Calculated properties

Calculations on Y4ScSe4 (I4/m) with vdW-DF3-opt1 yield a density of states within about 0.4 eV of the Fermi level of 0.664 states/eV per atom.
With TASK, we obtain for the monoclinic Ge2STe(100) surface (P2_1/m, No. 11) (t_film = 17.3 Å) an ionization energy of 4.4 eV.